First-principles data

crystal & space group & case & method & result \\
\hline
Ti₃Mn & Immm, #71 & P = 6 GPa & PBEsol & lowest optical phonon at the zone centre (negative if imaginary) 107.9 cm⁻¹ \\
ordered Mg₀.₄Cd₀.₆S₀.₂Se₀.₈ & R3m, #160 & -1.5% isotropic strain within the (0001) plane & HSE06 & computed smallest direct gap 1.996 eV \\